Calculated properties

At the GFN1-xTB (tight binding) level, a neutral Si vacancy (site 5 of 5) in Sn2Si5CGe6 (P1) (28-atom cell) shows a calculated gap between filled and empty levels of 0.000 eV.

According to DD-PBE0, O_F (next to 1 Na and 2 Y) in NaLiY2F8 (Cmcm) (site fraction 1/16) has a calculated gap between filled and empty levels of 7.545 eV, a net spin moment of the cell of 1 μB and a largest spin moment on one atom of 0.887 μB.